When Pd on W's site in amorphous W36Si14N50 (mean over sites) is calculated with r2SCAN (remark: not checked against measurements; a learned potential made the glass; only 2 sites gave a value; sites were chosen for an easy hop of the host's atom), the barrier to hop into a neighbouring W vacancy is 0.98 eV.